Q: What does r2SCAN give for neutral antisite Au on the La sublattice (next to 7 Pt) in La<sub>4</sub>Pt<sub>3</sub>Au intermetallic (Pmm2) (relative to the pure elements, supercell of 32 atoms) (remark: doubtful)?
A: The formation energy is 1.72 eV.

Q: What does r2SCAN+rVV10 give for a neutral K vacancy in K2CrOF5 (C2/c) (36-atom cell, from the pure elements) (remark: doubtful: it includes the strain energy of another functional's geometry)?
A: The formation energy is 6.19 eV.

Task: estimate the r2SCAN result for a neutral S-site vacancy in ordered HgS<sub>0.5</sub>Se<sub>0.5</sub> (I-42d) (relative to the pure elements, supercell of 32 atoms).
Answer: formation energy 2.03 eV

Q: What does PBEsol give for neutral antisite Sb on the Te sublattice (site 1 of 3) in a sheet of ordered Sb<sub>2</sub>Se<sub>0.5</sub>Te<sub>2.5</sub> (relative to the pure elements, supercell of 20 atoms)?
A: The formation energy is 0.91 eV.

Q: What does r2SCAN+rVV10 give for a neutral Si vacancy in Ca2Ir2GeSi (P4mm) (24-atom cell, from the pure elements)?
A: The formation energy is 3.48 eV.

Task: estimate the PBEsol result for a neutral Cu-on-Te antisite in a sheet of Cu2TeCl6 (36-atom cell, from the pure elements).
Answer: formation energy 0.87 eV

Q: What does PBEsol+D3 give for neutral interstitial H in CdZn<sub>2</sub>SSe<sub>2</sub> (I-4m2) (relative to the pure elements, supercell of 30 atoms) (remark: doubtful: it includes the strain energy of another functional's geometry)?
A: The formation energy is 1.78 eV.

Q: What does PBEsol give for a neutral W-site vacancy (next to 6 Se) in W<sub>3</sub>Se<sub>2</sub>Te<sub>4</sub> (P-6m2) (relative to the pure elements, supercell of 36 atoms) (remark: doubtful: it includes the strain energy of another functional's geometry)?
A: The formation energy is 4.36 eV.

Q: What does MACE-MPA-0 (machine-learned potential) give for a neutral Na-on-Tl antisite in Na2TlAs (P21/m) (32-atom cell, from the pure elements)?
A: The formation energy is -0.15 eV.

Q: What does r2SCAN+D3(BJ)-ATM give for a neutral N-site vacancy (site 1 of 8) in Y<sub>3</sub>Sc<sub>5</sub>N<sub>8</sub> (yttrium scandium nitride) (Pm) (relative to the pure elements, supercell of 32 atoms)?
A: The formation energy is 3.94 eV.

Q: What does MACE-MPA-0+D3(BJ) (machine-learned potential) give for a neutral Se-site vacancy (site 1 of 3) in ordered Hf<sub>0.8</sub>Zr<sub>0.2</sub>Se<sub>2</sub> (C2/m) (relative to the pure elements, supercell of 45 atoms)?
A: The formation energy is 2.55 eV.

Task: estimate the PBEsol result for a neutral Zn-on-Hg antisite (site 1 of 2) in HgZn2S3 (R3) (24-atom cell, from the pure elements).
Answer: formation energy -1.35 eV

Q: What does HSE06 give for a neutral Nb-site vacancy (site 3 of 5) in Ta<sub>2</sub>Nb<sub>9</sub> intermetallic (C2/m) (Nb-rich limit, 33-atom supercell) (remark: doubtful: it includes the strain energy of another functional's geometry)?
A: The formation energy is 3.12 eV.

Q: What does SevenNet-0 (machine-learned potential) give for a neutral Mg-site vacancy in MgLaNi<sub>2</sub>Ga<sub>2</sub> intermetallic (P-3m1) (relative to the pure elements, supercell of 24 atoms)?
A: The formation energy is 1.49 eV.

Q: What does SevenNet-l3i5+D3(BJ) (machine-learned potential) give for a neutral F interstitial in Hf2ZrGeO8 (I-42m) (24-atom cell, from the pure elements)?
A: The formation energy is 0.76 eV.

Q: What does r2SCAN give for a neutral Pd interstitial in HfPdSi (Pnma) (24-atom cell, from the pure elements)?
A: The formation energy is 4.40 eV.

Task: estimate the r2SCAN+SOC result for a neutral S-site vacancy (site 1 of 2) in La<sub>5</sub>AgS<sub>8</sub> (lanthanum silver sulfide) (I-4) (relative to the pure elements, supercell of 28 atoms).
Answer: formation energy 3.16 eV

Task: estimate the HSE06 result for a neutral Nb-site vacancy in NbV<sub>5</sub>Mo<sub>2</sub> intermetallic (I4/mmm) (relative to the pure elements, supercell of 32 atoms) (remark: doubtful: it includes the strain energy of another functional's geometry).
Answer: formation energy 2.77 eV

Task: estimate the r2SCAN+SOC result for neutral antisite C on the N sublattice (site 1 of 3) in Ta<sub>4</sub>WC<sub>2</sub>N<sub>3</sub> (Cm) (relative to the pure elements, supercell of 30 atoms) (remark: doubtful: it includes the strain energy of another functional's geometry).
Answer: formation energy 2.11 eV

Q: What does SCAN give for a neutral native Sr interstitial in SrMg<sub>2</sub>Sn<sub>2</sub> intermetallic (P4/nmm) (relative to the pure elements, supercell of 30 atoms) (remark: doubtful: it includes the strain energy of another functional's geometry)?
A: The formation energy is 1.88 eV.

Task: estimate the LDA result for a neutral As vacancy in BaTiNiAs2 (I-4m2) (25-atom cell, from the pure elements) (remark: doubtful: it includes the strain energy of another functional's geometry).
Answer: formation energy 4.01 eV

Q: What does r2SCAN give for a neutral Se-on-Ag antisite in Y4AgSeS2 (P2/m) (32-atom cell, from the pure elements)?
A: The formation energy is -4.02 eV.

Task: estimate the optB88-vdW result for a neutral S-on-Se antisite (site 5 of 5) in Hf2TaSSe5 (P3m1) (36-atom cell, from the pure elements) (remark: doubtful: it includes the strain energy of another functional's geometry).
Answer: formation energy -0.76 eV

Task: estimate the AM05 result for a neutral Pb-site vacancy (site 1 of 3) in ordered PbS<sub>0.75</sub>Te<sub>0.25</sub> (Amm2) (relative to the pure elements, supercell of 32 atoms) (remark: doubtful: it includes the strain energy of another functional's geometry).
Answer: formation energy 2.21 eV

Q: What does r2SCAN give for a neutral N-site vacancy (site 4 of 4) in Hf<sub>2</sub>Zr<sub>5</sub>C<sub>3</sub>N<sub>4</sub> (Cm) (relative to the pure elements, supercell of 42 atoms)?
A: The formation energy is 3.32 eV.

Q: What does r2SCAN give for a neutral Rh-site vacancy in Fe<sub>7</sub>Rh intermetallic (Im-3m) (Rh-rich limit, 32-atom supercell)?
A: The formation energy is 2.62 eV.

Task: estimate the r2SCAN result for a neutral Ge-site vacancy (site 9 of 10) in SnGe<sub>5</sub> (tin germanide) (P1) (Ge-rich limit, 36-atom supercell).
Answer: formation energy 1.81 eV

Task: estimate the HSE06 result for neutral interstitial H in TaNbMoAl<sub>9</sub> intermetallic (Fmm2) (relative to the pure elements, supercell of 36 atoms) (remark: doubtful: it includes the strain energy of another functional's geometry).
Answer: formation energy 1.17 eV

Q: What does r2SCAN+rVV10+SOC give for a neutral native Sn interstitial in Sn<sub>3</sub>GeSi<sub>2</sub> (I-4m2) (relative to the pure elements, supercell of 30 atoms) (remark: doubtful: it includes the strain energy of another functional's geometry)?
A: The formation energy is 3.15 eV.

Task: estimate the r2SCAN+D3(BJ)-ATM result for a neutral O-site vacancy in CsTiO<sub>6</sub>I (P312) (relative to the pure elements, supercell of 27 atoms).
Answer: formation energy 1.65 eV

Task: estimate the HSE06 result for neutral interstitial O in GaB<sub>2</sub>P<sub>3</sub> (Cm) (relative to the pure elements, supercell of 24 atoms) (remark: doubtful: it includes the strain energy of another functional's geometry).
Answer: formation energy -1.70 eV

Q: What does PBEsol give for a neutral Zn-site vacancy (site 3 of 4) in CdZn<sub>2</sub>Se<sub>2</sub>Te (Cm) (relative to the pure elements, supercell of 36 atoms)?
A: The formation energy is 2.85 eV.